1. YNi4Si [Cmmm], with the a axis shorter than b: r²SCAN with spin–orbit coupling (remark: not checked against measurements) Sharvin conductance per unit area through the (111) plane 0.658 ×10¹⁵ S/m², average Sharvin conductance per unit area over all plane orientations 0.668 ×10¹⁵ S/m²
2. gaseous PHCl, name: chlorohydridophosphorus: ωB97X-D3(BJ) charge on the P atom from Hirshfeld population analysis (HPA) 0.10 e, charge on the H atom from Hirshfeld population analysis (HPA) -0.01 e, charge on the Cl atom from Hirshfeld population analysis (HPA) -0.09 e, Hirshfeld spin population ρ_spin(P) 0.83, Hirshfeld spin population ρ_spin(H) 0.03, Hirshfeld spin population ρ_spin(Cl) 0.14
3. the gas-phase dissociation La(SiH3)Cl2 → La(SiH3)Cl + Cl: r²SCAN-D4//ωB97X-D3(BJ) (remark: not checked against measurements) bond dissociation energy D_0 5.26 eV
4. the reaction Si2H6* → SiH3SiH2* + H* on Si-terminated PtSi(011) (axes b < a < c): rev-vdW-DF2 Si-H separation at the saddle point for the dissociating bond 1.71 Å, transition-state imaginary-mode wavenumber with immobile slab atoms, sign dropped 352 cm^-1, net Bader charge of the adsorbate at the transition state -0.17 e, ΔE_ZPE‡ for the forward reaction -0.08 eV
5. a-Ga-Zn-O (cation ratio Ga:Zn = 1:2), O atom (bonded to 2 Ga and 1 Zn; to 3 Ga without the defect; 3.82 Å from the defect) at interstitial H (charge -1; as a hydroxyl; nearest metals Ga at 2.3 Å, Zn at 2.4 Å, Ga at 2.7 Å, Ga at 2.8 Å and Zn at 2.9 Å): r²SCAN (remark: such values missed their lab check; a learned potential made the glass; metals trap two of the electrons, and in HSE06 such forms are almost never as stable as charge +1) C_Q (e²qQ/h) of ¹⁷O 6.24 MHz, asymmetry parameter η of the electric field gradient tensor 0.60
6. BBr3 adsorbed on α-cristobalite SiO2(101) with 4.9 × 10¹⁴ single silanols per cm², molecular adsorption, coverage 0.61 nm⁻²: rev-vdW-DF2//r²SCAN+rVV10 (remark: the same calculation in r2SCAN+rVV10 missed its lab check) E_ad (negative values indicate attraction to the surface) -0.69 eV
7. gaseous Mo(C6H6)(CO), name: (benzene)(carbonyl)molybdenum: binary-encounter-Bethe (BEB) theory on Hartree-Fock orbitals with an ωB97M-V threshold (remark: not checked against measurements; Hartree-Fock's electronic state may differ from DFT's) Maxwellian-averaged ionization rate coefficient at an electron temperature of 2 eV 2.4e-15 m³/s, Maxwellian-averaged ionization rate coefficient at an electron temperature of 3 eV 1.1e-14 m³/s, Maxwellian-averaged ionization rate coefficient at an electron temperature of 5 eV 4.7e-14 m³/s, Maxwellian-averaged ionization rate coefficient at an electron temperature of 10 eV 1.9e-13 m³/s
8. substrate-free ZrO2 film 6 cation layers thick, cut parallel to the (100) plane of the antipolar Pbca crystal, hkl in the 10.1 × 5.3 × 5.1 Å cell setting, 2 HCl/27 Å² adsorbed on each face: r²SCAN+rVV10 (remark: not checked against measurements) layer-averaged cation Bader charge (cation layer 1 from the surface, mean of top and bottom) 2.63 e, layer-averaged cation Bader charge (cation layer 2 from the surface, mean of top and bottom) 2.68 e, layer-averaged cation Bader charge (cation layer 3 from the surface, mean of top and bottom) 2.68 e
9. molybdenum mononitride [Pnma], Cu dissolved, chemical-potential range limited by precipitation of the pure elements or by vacancies forming spontaneously, without other compounds as competing phases: PBEsol on r²SCAN geometries (remark: the same calculation in r2SCAN missed its lab check; the perfect host can distort, which makes this less sure; this route is in doubt) activation energy for Mo-vacancy-mediated diffusion at equilibrium under Mo-rich conditions, referenced to the most stable site 3.68 eV, activation energy for Mo-vacancy-mediated diffusion at equilibrium under N-rich conditions, referenced to the most stable site 2.61 eV
10. a-SiC:H (42 at.% H, Si40C44H60), reaction Si-C + H2 → Si-H + H-C of one molecule with one Si-C bond, at one 1.94 Å bond picked for a low transition state, with the attacked Si bonded to 3 C and 1 Si, and the leaving C to 1 H and 3 Si at angles of 105°, 111° and 112° to the bond: r²SCAN+rVV10 (remark: the glass is a bond-switching model) ZPE(pre-reaction complex) − ZPE(free molecule) − ZPE(empty glass) 0.14 eV, reaction-energy zero-point correction ΔZPE (free gas and pristine glass as reference) 0.29 eV
11. NH2/NH-terminated β-Si3N4(0001) (6.0 NH2 nm⁻², 6.0 NH nm⁻²), band of the wag of NH2 bonded to Hf and Si (one mode per cell) at the reacting site after the step N-H* + Hf(NEtMe)4 → N-Hf(NEtMe)3* + HNEtMe, lateral cell size 1.5 nm²: GGA-PBEsol (remark: such values missed their lab check in r2SCAN+rVV10; the product may have lower forms) harmonic frequency 803 cm^-1
12. gas-phase reaction Si(OMe)3(dmp) → Si(OMe)3 + dmp, dmp: 3-dimethylaminopropyl: a collision-limit estimate on ωB97M-V//PBE0-D3(BJ) (remark: not checked against measurements) upper bound on log10(k∞/s⁻¹) at 200 °C -23.3, upper bound on log10(k∞/s⁻¹) at 300 °C -15.5, upper bound on log10(k∞/s⁻¹) at 400 °C -10.0
13. tetragonal (P42/nmc) ZrO2 with Ge on 25% of the cation sites, stress-free, one quasi-random Zr24Ge8O64 cell: r²SCAN+rVV10 (remark: the tetragonal cell is distorted, and is tetragonal only on average) density ρ 5.934 g/cm3, effective frequency of the polar phonons 259 cm^-1
14. the reaction cyclo[C(CH2CH3)CH2CH2CH2CH]* → cyclo[C(CH2CH3)CH2CH2CHCH]* + H* on Ni-terminated δ-Ni2Si(100) (axes b < a < c): optB88-vdW//rev-vdW-DF2 (remark: the same calculation in rev-vdW-DF2 missed its lab check) barrier height from the adsorbed reactant to the transition state 0.94 eV, E_a,app (from the gas-phase reactant) -0.71 eV
15. gas-phase dissociative electron attachment e⁻ + SiMe(OEt)2 → Si(OEt)2⁻ + CH3: ωB97M-V//ωB97X-D3(BJ) (remark: not checked against measurements) 0 K thermochemical threshold energy 1.88 eV
16. zinc-blende aluminium phosphide, Ge substitutional on P, defect charge of -1: r²SCAN nearest-neighbor Ge–Al distance (4 Al atoms) 2.39 Å, force constant k of the Ge–Al stretch (4 nearest Al atoms) 7.9 eV/Å²
17. amorphous InGaZnO4 of low density (5.24 g/cm³), O atom (bonded to 2 In and 1 Ga; 4.00 Å from the defect) at an O vacancy (charge +2; the missing O was bonded to 1 In and 3 Zn; nearest metals In at 2.2 Å, Zn at 2.3 Å, Zn at 2.4 Å, Zn at 2.5 Å and Ga at 3.6 Å): r²SCAN (remark: such values missed their lab check; a learned potential made the glass; includes a lasting rearrangement of the glass) C_Q (e²qQ/h) of ¹⁷O 2.17 MHz, asymmetry parameter η of the electric field gradient tensor 0.35
18. wurtzite beryllia, Si substitutional on Be, N_defect = 1e20 cm^-3, charge state +2, free-carrier scattering omitted: HSE06 (partly with r²SCAN force constants) + T-matrix and Boltzmann transport (remark: the same calculation in r2SCAN missed its lab check on dopants that give free carriers; the defect's scattering is probably a little low) κ_L (⊥ c, 300 K) 206 W/(m K), lattice thermal conductivity along the c axis at room temperature 198 W/(m K)
19. the second intermediate in the aqueous cleavage of the Si-Si bond of SiH2(OH)-SiH2OH (a cluster model of silicon) by water, 3 further explicit waters, in pure water, associative path; at this point: with the bond broken and a new group on the center: ωB97M-V/SMD//B3LYP-D4 IAO partial charge of the central Si 1.37 e, leaving Si atom charge (IAO) 0.18 e
20. amorphous SiO2 film with Ru(0001) top and bottom electrodes and 1.1 × 10¹⁴ cm⁻² of extra oxygen, mean line of the regular O atoms 3 to 5.5 Å from the metal in the amorphous SiO2 in a stack: PBEsol ΔSCF on r²SCAN geometries (remark: one small model of the interface; the oxide's binding energies are probably too high) O 1s core-electron binding energy (CEBE) from the Fermi level, with one-line calibration to experiment 532.23 eV
21. surface reaction ZnCl2_ads → ZnCl_ads + Cl_ads on single-crystal Co(0001): rev-vdW-DF2 (remark: this method missed its lab check; the saddle is mainly another motion than the bond's breaking; further bonds break past the saddle) barrier height from the adsorbed reactant to the transition state 0.02 eV, E_a,app (from the gas-phase reactant) -1.53 eV
22. the gas-phase reaction Ir(acac)(chd) + H2 → IrH(chd) + Hacac, acac: acetylacetonato, chd: 1,3-cyclohexadiene: transition-state theory on PBE0-D3(BJ)//ωB97M-V (remark: not checked against measurements; the saddle lies below the separated products; oxidative addition wasn't searched) log10 of the effective first-order rate constant in s⁻¹ for 100 Pa of coreactant at 200 °C -7.0, log10 of the effective first-order rate constant in s⁻¹ for 100 Pa of coreactant at 300 °C -5.1, log10 of the effective first-order rate constant in s⁻¹ for 100 Pa of coreactant at 400 °C -3.8
23. bcc W(110) / 4 atomic planes of bcc Ta(110) / fcc Cu(111) junction, stack listed bottom to top, 7:7:9 surface unit cells, maximum strain 3.8%, twist between close-packed rows of successive crystals 0° then 6°: PBEsol with spin–orbit coupling + Landauer transport (remark: the same calculation in r2SCAN missed its lab check on sharp joins of pure metals; an idealized interface) specific resistance (resistance × area) 3.78 fΩ m², mean electron reflectivity seen from the lower W 72.3 %, mean electron reflection probability for incidence from the upper Cu 81.7 %, conductance per area from the Landauer formula 0.2039 ×10¹⁵ S/m²
24. tantalum metal [Im-3m], Ru diffusing by the vacancy mechanism, replacing tantalum, with a tantalum-site vacancy as its partner: PBEsol on r²SCAN geometries (remark: the same calculation in r2SCAN missed its lab check on differences between solutes) diffusion activation energy at the equilibrium vacancy concentration 4.90 eV, E_a for diffusion at constant c_v 1.63 eV
25. AlHF adsorbed on Ru(0001): rev-vdW-DF2 d_min(Al–Ru), adsorbate Al to surface Ru 2.48 Å, d_min(H–Ru), adsorbate H to surface Ru 1.68 Å, intra-adsorbate Al–F bond length 1.66 Å, intra-adsorbate Al–H bond length 1.96 Å
26. reaction MoF5(NH2)(g) + e⁻ → MoF4(NH2)⁺(g) + F(g) + 2e⁻: PBE0-D3(BJ)//ωB97X-D3(BJ) (remark: not checked against measurements) 0 K thermochemical threshold energy 12.53 eV
27. the gas-phase ligand exchange Rh(C2H4)2(acac) + Al(CH3)3 → Rh(C2H4)2(CH3) + Al(acac)(CH3)2, acac: acetylacetonate: ωB97X-D3(BJ) entropy of reaction at 298 K and 1 bar 8.2 J/(mol K), ΣZPE(products) − ΣZPE(reactants) 0.0 kJ/mol
28. Ta2N [P-31m], Sn on Ta's site: PBEsol on r²SCAN geometries (remark: not checked against measurements) Sn impurity formation energy, referenced to bulk Sn and bulk Ta 3.59 eV
29. perovskite CaZrO3, stress-free, space group Pnma: r²SCAN+rVV10 (remark: not checked against measurements) average bond length at the Ca sites 2.438 Å, min. Ca bond length 2.316 Å, effective CN of Ca atoms 6.3, maximum deviation of calcium from its ideal crystallographic position 0.31 Å, average bond length at the Zr sites 2.098 Å, min. Zr bond length 2.093 Å
30. amorphous MoO3 with 4.1 OH per nm² (a model of molybdenum's native oxide), reaction C3H9OSi* + H2O → C3H10OSi + OH* at a full inhibitor layer of (dimethylamino)trimethylsilane (bound by SiMe3(NMe2) + H* → SiC3H9* + C2H7N; 2.7 per nm²), 1.46 nm² cell: r²SCAN+rVV10 (remark: one patch of a glass that a learned potential made) transition-state Bader charge of the reacting H atom 0.63 e
31. cyclo[CH(CH2CH3)CH2CH2CH2CH2] surface species on molybdenum (110): rev-vdW-DF2 (remark: this method missed its lab check) adsorption energy, with more negative values meaning stronger binding -0.77 eV, formation energy referenced to gas-phase CH4 and H2 3.87 eV
32. In4PdSr [Cmcm], r2SCAN-relaxed structure, a < c < b: r²SCAN with spin–orbit coupling Sharvin conductance per unit area through the (001) plane 0.399 ×10¹⁵ S/m², Sharvin conductance per unit area through the (100) plane 0.516 ×10¹⁵ S/m², Sharvin conductance per unit area through the (010) plane 0.363 ×10¹⁵ S/m², Sharvin conductance per unit area through the (110) plane 0.510 ×10¹⁵ S/m², Sharvin conductance per unit area through the (101) plane 0.483 ×10¹⁵ S/m², Sharvin conductance per unit area through the (011) plane 0.406 ×10¹⁵ S/m²